We ran HSE06 ΔSCF on r2SCAN+rVV10 geometries on a surface Ti atom (bonded to 5 O, and to F of the adsorbate; 1.7 Å below the adsorbate-free surface's top heavy atom; one of 2 alike) beside intact adsorbed SiF4 on surface-hydroxylated anatase TiO2(001) (4.7 OH_t/nm²) (coverage 0.78 per nm²) (remark: its lab check passed, but had no case like this; the real surface's full reconstruction is left out; its calibration, in a metal, may not carry over; less sure for a transition metal in a compound) and found that its Ti 2p3/2 binding energy (referenced to the vacuum level of the adsorbate-free surface, calibrated to one measured line) is 463.91 eV.